Computed values

ZnMnO2 (space group Pna21) by r²SCAN+U → modulus of rigidity 32 GPa, Young's modulus E 89 GPa
ZrMnAs2 (space group P-3m1) by r2SCAN → modulus of rigidity 15 GPa, Young's modulus E 43 GPa
NaHgAs (space group Pnma, orthorhombic) by r2SCAN → modulus of rigidity 16 GPa, Young's modulus E 43 GPa
Y2CoN2 (space group I4/mmm, tetragonal) by PBEsol → modulus of rigidity 91 GPa, Young's modulus E 229 GPa
Mg15Mo4O21 (space group C2/m, monoclinic) by r²SCAN+U → modulus of rigidity 115 GPa, Young's modulus E 279 GPa
NaCoH4 (space group Cmcm) by r2SCAN → modulus of rigidity 32 GPa, Young's modulus E 78 GPa
CdFe4V2O12 (space group P63/mmc, hexagonal) by r²SCAN+U → modulus of rigidity 44 GPa, Young's modulus E 119 GPa
kagome FeSn (space group P6/mmm) by r2SCAN → modulus of rigidity 53 GPa, Young's modulus E 134 GPa